## O-vacancy defect near the interface of an amorphous HfO2 film on amorphous Al2O3, 4.1 Å into the amorphous Al2O3 from interface 1, at a site bonded to 3 Al
HISS results
remark: one site in one model; a metastable level in HSE06; not converged with the cell's size; the same calculation in HSE06 missed its lab check
transition level above valence band of amorphous HfO2 (+1/0): 4.34 eV